Computed values

- cubic GaAs, boron–zinc complex (B_{Ga}–Zn_{Ga}), charge -1, Cs symmetry: HSE06 at r2SCAN's lattice average B–As bond length (4 bonds of the defect B, 64-site supercell, single k-point) 2.166 Å